Simulation summary

r2SCAN+rVV10 predicts that Co4NbV3 (space group I4/mmm) has a mean density of states in a window of roughly ±0.2 eV centred on E_F of 1.088 states/eV per atom. PBEsol gives Ti3C2N (space group P-3m1) (with the lattice vectors of Zr3C2N) a mean density of states in a window of roughly ±0.2 eV centred on E_F of 0.305 states/eV per atom. PBEsol+D3(BJ) predicts that SrCuAsF (space group P4/nmm) (shear strain of +1.12% between the [100] and [001] directions) has a mean density of states in a window of roughly ±0.2 eV centred on E_F of 0.379 states/eV per atom. HSE06 predicts that Nb5Hf (space group C2/m) has a mean density of states in a window of roughly ±0.2 eV centred on E_F of 1.123 states/eV per atom. MS-PBEl predicts that TlAs (space group P4/nmm) (remark: doubtful) has a mean density of states in a window of roughly ±0.2 eV centred on E_F of 0.386 states/eV per atom. LDA gives HfZr2Ru3 (space group P4/mmm) (-4.5% strain applied along the [001] axis) a mean density of states in a window of roughly ±0.2 eV centred on E_F of 0.353 states/eV per atom. PBEsol gives AuNi5Sn2 (space group I4/mmm) (remark: doubtful: the average over energy may be far from the value at the Fermi level itself, and can even change the other way) a mean density of states in a window of roughly ±0.2 eV centred on E_F of 0.518 states/eV per atom. HISS predicts that Ta3W2Nb (space group Cmm2) has a mean density of states in a window of roughly ±0.2 eV centred on E_F of 0.724 states/eV per atom.